First-principles data

1. SrCrF6 [P312]: PBEsol+U second-order elastic constant C33 73.80 GPa, second-order elastic constant C44 30.65 GPa, highest spin magnetic moment among all atomic sites 1.760 Bohr magnetons, polycrystalline Poisson's ratio ν (Hill average) 0.345, longitudinal acoustic velocity (polycrystalline average) 3.961 km s⁻¹, polycrystalline transverse sound velocity 1.928 km s⁻¹
2. Hf3Mn2In [Cmmm]: HISS (remark: doubtful: a missing or small moment may come from starting with too little spin, or none) lowest Γ-point phonon frequency excluding acoustic modes (imaginary reported as negative) 72.98 1/cm